According to optB88-vdW//rev-vdW-DF2, HCHO* → CH2* + O* on Al/Cu-terminated η2-CuAl(001) (axes b < c < a) (remark: not checked against measurements) has a ΔE_r (each adsorbed species calculated separately) of -0.91 eV. According to optB88-vdW//rev-vdW-DF2, the reaction CH3CH2OH* → CH2CH2OH* + H* on Ru(0001) precovered with 1.3 DMPD per nm² (1.59 nm² cell, dmpd: 2,4-dimethylpentadienyl) (remark: not checked against measurements) has a ΔE_r (each adsorbed species calculated separately) of -0.12 eV. According to rev-vdW-DF2, the reaction Si3H8* → SiH3SiH2* + SiH3* on Ni/Si-terminated NiSi(111) precovered with 1.9 (EtCp) per nm² (1.54 nm² cell) (remark: not checked against measurements) has a ΔE_r (each adsorbed species calculated separately) of -1.42 eV. According to optB88-vdW//rev-vdW-DF2, CH3CH2OH* dissociation to CH3CHOH* + H* on CO/Mo(110) with 10.7 CO species/nm² (1.12 nm² cell) (remark: not checked against measurements; includes a transfer of charge that depends on the cell, and is probably overstated) has a ΔE_r (each adsorbed species calculated separately) of 0.10 eV. At the optB88-vdW//rev-vdW-DF2 level, Al(CH3)F2(a) → Al(CH3)F(a) + F(a) on the Al-terminated (10-11) face of Ni2Al3 (remark: this method puts whole depositions too far uphill) shows a ΔE_r (each adsorbed species calculated separately) of 0.47 eV. According to RPBE//r2SCAN+rVV10, the reaction H2S(g) → SH* + H* (dissociative adsorption) at facing atoms of two dimer rows (bare Si and bare Si) on clean Si(001)-(2×1) surface (2.36 nm² cell) (remark: not checked against measurements; a state with two lone dangling bonds may have a lower, spin-polarized form) has an E(product) − E(separated reactants) of -1.65 eV. According to HSE06-D3(BJ)//r2SCAN+rVV10, the etch step Cl2(g) → Cl (on 1 As) + Cl (on 1 In) (Cl2 breaking its Cl-Cl bond) on clean InAs(110) surface (1.57 nm² cell) (remark: not checked against measurements) has an energy change on forming the product from the separated reactants of -2.87 eV. At the optB88-vdW//rev-vdW-DF2 level, the reaction NH2* → NH* + H* on Rh(100) (remark: not checked against measurements) shows a ΔE_r (each adsorbed species calculated separately) of -0.10 eV. According to rev-vdW-DF2, CCHCO(a) → CCHC(a) + O(a) on the Ir(100) facet (remark: not checked against measurements) has a ΔE_r (each adsorbed species calculated separately) of 0.72 eV. At the PBE0-D3(BJ) on r2SCAN+rVV10 geometries level, the reaction Si-H + H2 → Si-H + H2 of one molecule with one Si-H bond in hydrogenated amorphous silicon carbonitride (SiCN:H) with 21% H (modelled as Si46N32C26H28) (at one 1.49 Å bond picked as typical, with the attacked Si bonded to 1 H, 2 N and 1 C, and the leaving H to 1 Si) (remark: the same calculation in r2SCAN+rVV10 missed its lab check on reaction energies; the glass is a bond-switching model; this glass's gap and easiest reactions may be those of defects; an exchange, so it measures only a rearrangement of the glass) shows a reaction energy ΔE (from the isolated molecule and bare glass, byproduct released as gas, negative if favorable) of 0.00 eV. At the rev-vdW-DF2//r2SCAN+rVV10 level, the reaction O-H* + VCl4 → O-VCl3* + HCl (first ligand exchange) on hydroxylated α-Al2O3(0001) with 15.3 bridging OH/nm² (1.37 nm² cell) (remark: not checked against measurements) shows a reaction energy at the most stable site found, from separated reactants to separated products of -1.24 eV. According to RPBE//r2SCAN+rVV10, the etch step *Ni + *F → NiF(g) (the Ni is an adatom, and takes F from the terrace) on Ni(111) with 1.2 F per nm² on its terrace (0.83 nm² cell) (remark: not checked against measurements) has a ΔE to the adsorbed final state, prior to desorption of -0.26 eV. According to optB88-vdW//rev-vdW-DF2, the SiHCl2–H bond-breaking step SiH2Cl2* → SiHCl2* + H* on Si-terminated CoSi2(111) with 0.7 iPr-dad nm⁻² preadsorbed (1.49 nm² cell, iPr-dad: 1,4-diisopropyl-1,4-diazabutadiene) (remark: not checked against measurements) has a ΔE_r (each adsorbed species calculated separately) of -0.98 eV. At the RPBE//rev-vdW-DF2 level, MoI2(a) → MoI(a) + I(a) on the Si-terminated (110) face of Mo5Si3 (remark: this method puts whole depositions too far uphill) shows a ΔE_r (each adsorbed species calculated separately) of 0.49 eV. According to PBE0-D3(BJ) on r2SCAN+rVV10 geometries, the reaction Si-CH3 + HBr → Si-Br + CH4 of one molecule with one Si-CH3 bond in porous low-k organosilicate glass (SiCOH) with two methyl groups per three Si atoms (simulated as Si27C18O45H54) (lowest found in a search over such bonds) (remark: the same calculation in r2SCAN+rVV10 missed its lab check on reaction energies; the glass is a bond-switching model) has a reaction energy ΔE (from the isolated molecule and bare glass, byproduct released as gas, negative if favorable) of -1.04 eV. At the HSE06-D3(BJ)//r2SCAN+rVV10 with a ωB97M-V cluster correction level, the reaction O-H* + O-SnI3* → (O)2SnI2* + HI (later ligand exchange; following O-H* + SnI4 → O-SnI3* + HI; the grafted Sn is bonded to one O of the surface) on amorphous SiO2 with a surface OH density of 4.1 nm⁻² (1.45 nm² cell) (remark: not checked against measurements; one patch of a glass that a learned potential made) shows a ΔE_rxn (to separated products) of 1.51 eV, an E_adsorbed products − E_reactants, before desorption of 1.07 eV and an energy required to desorb the gaseous product of 0.44 eV. According to optB88-vdW//rev-vdW-DF2, the elementary step SiHF2* → SiF2* + H* on the Si-terminated (210) surface of HfSi (cell with b < c < a) (remark: not checked against measurements) has a ΔE_r (each adsorbed species calculated separately) of 0.15 eV. According to rev-vdW-DF2, the reaction Ti(CH3)(Cp)* → Ti(CH3)* + (Cp)* on Si/Ti-terminated Ti5Si3(0001) (remark: this method puts whole depositions too far uphill; the program warned about an electronic state) has a ΔE_r (each adsorbed species calculated separately) of 0.23 eV. According to rev-vdW-DF2//r2SCAN+rVV10, the etch step HBr(g) → Br (on 1 Zr) + H (on 1 O) (HBr splitting its H-Br bond, starting over Zr and O) on fluorinated monoclinic ZrO2(001), with 7.5 bridging F per nm² (1.07 nm² cell) (remark: not checked against measurements) has an energy change on forming the product from the separated reactants of -1.12 eV. At the rev-vdW-DF2 on r2SCAN+rVV10 geometries level, the reaction Si-Si + NH3 → Si-NH2 + H-Si of one molecule with one Si-Si bond in amorphous silicon nitride with excess silicon and 13 at.% incorporated H (SiN:H, simulated as Si52N56H16) (mean over 3 typical bonds) (remark: the same calculation in r2SCAN+rVV10 missed its lab check on reaction energies; the glass is a bond-switching model; many such bonds gave no path) shows an energy change on reaction, starting from the free gas and the gas-free glass (negative when favoured) of 0.92 eV. At the r2SCAN+rVV10 level, the etch step *W + *OH + HBr(g) → *W-Br + H2O(g) (HBr turning OH into H2O; once the site has reacted with 1 HBr) on adsorbate-free m-WO3(001) (1.08 nm² cell) (remark: not checked against measurements; other bonds change too) shows a reaction energy from the separated reactants to the separated products, at the best site found of 0.25 eV. At the optB88-vdW//rev-vdW-DF2 level, the reaction Al(CH3)* → Al* + CH3* on Al/Cu-terminated θ-CuAl2(101) (remark: this method puts whole depositions too far uphill) shows a ΔE_r (each adsorbed species calculated separately) of 0.08 eV. At the rev-vdW-DF2 level, the reaction AlH(CH3)2* → AlH(CH3)* + CH3* on Al/Ni-terminated NiAl(110) precovered with 3.0 (EtCp) per nm² (1.64 nm² cell) (remark: this method puts whole depositions too far uphill; an adsorbed state may be short-lived) shows a ΔE_r (each adsorbed species calculated separately) of 0.32 eV. At the rev-vdW-DF2//r2SCAN+rVV10 level, the ligand transfer O* + CF4 → O-CF3* + F*, which hands F to a top In atom (originally bonded to 5 O) on clean bixbyite In2O3(111) (1.78 nm² cell) (remark: not checked against measurements; the ligand ends on another atom) shows an energy of the product relative to the separated reactants of -1.69 eV. According to RPBE//rev-vdW-DF2, dissociation of adsorbed CH2CHCH2 into CH2CCH2* and H* on Ni-terminated δ-Ni2Si(100) (lattice parameters b < a < c) bearing 1.9 Cl atoms per nm² (1.05 nm² cell) (remark: not checked against measurements; the layer rearranges into a higher form than its reference, and a lower one may exist) has a ΔE_r (each adsorbed species calculated separately) of 1.16 eV. According to RPBE//rev-vdW-DF2, the reaction SiH(CH3)3* → SiH(CH3)2* + CH3* on Cu(111) (remark: not checked against measurements) has a ΔE_r (each adsorbed species calculated separately) of 0.96 eV. At the rev-vdW-DF2//r2SCAN+rVV10 level, the etch step (*C)3Si• + F2(g) → (*C)3SiF + F(g) (the dangling bond taking F from F2) on H/4H-SiC(0001) at a coverage of one H on every surface Si site (0.98 nm² cell) (remark: not checked against measurements; on the hexagonally stacked one of this polytype's two terraces; other bonds change too) shows a reaction energy from separated reactants to separated products of -4.41 eV, a relative energy of the adsorbed product state (separated reactants = 0) of -6.87 eV and an E_des of the gaseous product of 2.47 eV. At the RPBE//r2SCAN+rVV10 level, the reaction SnH2* → SnH* + H* (decomposition of an adsorbed fragment; the group's H moves to a surface Ge atom that is two bonds from its site) bridging the two atoms of one dimer (Ge and Ge) on Ge(001) 2×1 surface without co-adsorbates (2.56 nm² cell) (remark: not checked against measurements) shows an energy of reaction of -0.88 eV. According to RPBE//rev-vdW-DF2, the dissociation of adsorbed CH3CHCH3 into adsorbed CH3CHCH2 and H on Si/Ti-terminated C54 TiSi2(131) (a < b < c setting) (remark: not checked against measurements) has a ΔE_r (each adsorbed species calculated separately) of 0.25 eV. At the r2SCAN+rVV10 level, the reaction Zn-O + CH3OH → Zn-OCH3 + H-O of one molecule with one Zn-O bond in InGaZnO4 with an amorphous structure (at one 1.97 Å bond picked for a low transition state, with the attacked Zn bonded to 4 O, and the leaving O to 2 Zn and 2 In at angles of 84°, 113° and 166° to the bond) (remark: this method missed its lab check on reaction energies; a learned potential made the glass; other bonds change too; the search is unsure in glasses with a metal) shows an energy change on reaction, starting from the free gas and the gas-free glass (negative when favoured) of 0.41 eV. According to r2SCAN+rVV10, the reaction Ta-O + H2S → Ta-SH + H-O of one molecule with one Ta-O bond in Ta2O5 with an amorphous structure (at one 1.84 Å bond picked for a low transition state, with the attacked Ta bonded to 6 O, and the leaving O to 2 Ta at an angle of 141° to the bond) (remark: this method missed its lab check on reaction energies; a learned potential made the glass; other bonds change too; the search is unsure in glasses with a metal; the attacked bond doesn't fully break) has an energy change on reaction, starting from the free gas and the gas-free glass (negative when favoured) of 0.48 eV. According to rev-vdW-DF2//r2SCAN+rVV10, the reaction Cl* + SiH3* → SiH3Cl (ligand's removal by a reducing agent's fragment; following SiH3Cl → SiH3* + Cl*; the grafted Si is bonded to three Co of the surface) on uncovered Co(0001) surface (0.84 nm² cell) (remark: not checked against measurements) has an energy of reaction to the separated products of 2.34 eV.